Computed values

Task: estimate the r2SCAN result for the (11-23) surface of Cs2IF (R-3m).
Answer: surface energy 0.09 J/m²

Q: What does r2SCAN give for Ni4Pd3Cu (R-3m)?
A: The largest atomic moment is 0.96 μB, the magnetisation is 0.47 T, the size of the spin polarisation at Fermi level is 57 % and the lead of parallel spins over the best other order is 47 meV per magnetic atom.

Q: What does r2SCAN give for orthorhombic AlCo5Si2 (#71)?
A: The energy above competing phases is 32 meV/atom and the states at Fermi level is 0.43 per eV per atom.

Task: estimate the r2SCAN result for orthorhombic Al2O4Pd (#74).
Answer: formation energy -2.25 eV per atom

Q: What does DD-RSH-CAM with spin-orbit coupling give for KGaTe2 (I4/mcm)?
A: The computed band gap is 1.66 eV.

Q: What does r2SCAN give for cubic CaGd2O4 (#227)?
A: The density is 6.03 g/cm³, the energy above competing phases is 78 meV/atom and the cohesive energy is 6.57 eV/atom.

Q: What does r2SCAN give for cubic Ir2O3 (#206)?
A: The volume is 11.3 Å³ per atom.

Q: What does r²SCAN+U give for trigonal BaKLaO9ReTi2 (#156)?
A: The shear modulus is 106 GPa and the Young's modulus is 268 GPa.